Computed values

With DFT (PBEsol), we obtain for orthorhombic NiFe$_3$B$_2$ [No. 42] a density of states within about 0.2 eV of the Fermi energy of 0.754 states/eV per atom, a near-E$_F$ spin polarization of -19.54 % and a maximum spin magnetic moment on a single atom of 1.974 μB.
Calculations on orthorhombic VTa$_4$C$_5$ [No. 71] with DFT (PBE) yield a density of states within about 0.2 eV of the Fermi energy of 0.396 states/eV per atom.
Calculations on the rhombohedral Sb(0001) surface (14.7 Å thick layer) with r2SCAN+D3(BJ) yield a density of states within about 0.2 eV of the Fermi energy of 0.094 states/eV per atom.
Calculations on the (100) surface of CaMnBi2 [P4/nmm] (9.1 Å film) with DFT-LDA (remark: not the ground state) yield a density of states within about 0.2 eV of the Fermi energy of 0.733 states/eV per atom, a near-E$_F$ spin polarization of 7.43 % and a maximum spin magnetic moment on a single atom of 3.777 μB.
Calculations on the body-centered tetragonal In(001) surface (4.3 Å thick layer) with DFT (PBEsol) (remark: doubtful) yield a density of states within about 0.2 eV of the Fermi energy of 0.731 states/eV per atom.
With DFT (PBE), we obtain for hexagonal MoZrN$_2$ [No. 187] a density of states within about 0.2 eV of the Fermi energy of 0.509 states/eV per atom and a Fermi velocity averaged over the Fermi surface of 2.700 10⁵ m/s.
With MS2, we obtain for a 2D slab of trigonal HfSeTe [No. 156] (1 monolayer) a density of states within about 0.2 eV of the Fermi energy of 0.202 states/eV per atom.
With PW91, we obtain for the cubic Cu(111) surface [No. 225] (10.3 Å thick layer) a density of states within about 0.2 eV of the Fermi energy of 0.305 states/eV per atom.